Q: What does PBEsol give for intermetallic TaCo3 (#166)?
A: The electronic density of states near the Fermi level (within about 0.4 eV) is 1.080 states/eV per atom.